DFT results

When Sr2Ir3Ge (R-3m) is calculated with r²SCAN, the width of hyperbolic range is 0.00 eV and the mean interband ε2 from 800 to 2500 nm is 51.

We ran r²SCAN on Li4P2O7 (P2_1/c) and found that its mean electron effective mass is 0.61 m_e.

We ran HSE06 on TlPbLaBr6 (P-31c) and found that its computed least direct gap is 4.36 eV, its computed band gap with spin-orbit coupling is 3.51 eV and its computed least direct gap with spin-orbit coupling is 3.51 eV.

We ran r²SCAN on Fe3Co (I4/mmm) and found that its net magnetic moment is 2.4 μB/atom. When Fe3Co (phase not stated) is measured, the saturation moment per atom is 2.5 μB (approximate peak value of Fe-Co alloys near this composition).

When C26H32N2O13 (C2) is calculated with r2SCAN+rVV10, the mean Bader charge (C) is 0.50 e, the mean Bader charge (H) is 0.17 e, the mean Bader charge (O) is -1.21 e and the mean Bader charge (N) is -1.31 e.

We ran r2SCAN+rVV10 on KLaNb6Cl18 (R3) and found that its volume is 25 Å³/atom.

When C14H15BrN2O4 (P2_1) is calculated with r2SCAN+rVV10, the computed band gap is 4.2 eV.

When CaZrPt2As2 (P6_3/mmc) is calculated with r²SCAN, the mean Bader charge (Ca) is 1.45 e, the mean Bader charge (Zr) is 1.91 e, the mean Bader charge (Pt) is -1.12 e and the mean Bader charge (As) is -0.55 e.